First-principles data

GGA-PBEsol run on bcc Fe (space group Im3̄m) finished: cell length a = 2.785 Å, ρ_calc = 8.590 g/cm³, ⟨dNN⟩ = 2.412 Å, shortest Fe–X distance (X in the first shell) = 2.412 Å, longest Fe bond length in the first coordination shell = 2.412 Å [measured: a = 2.86 Å (bcc, 298 K), density = 7870 kg/m³, or 7.87 g/cm³ (at STP)]
GGA-PBE run on FeMn₃P₄ (space group Pm) finished: cell length a = 5.171 Å, length of lattice vector b = 3.136 Å, lattice parameter c = 5.816 Å, ρ_calc = 6.065 g/cm³, ⟨dNN⟩ = 2.257 Å, β angle of the conventional unit cell = 90.01 degrees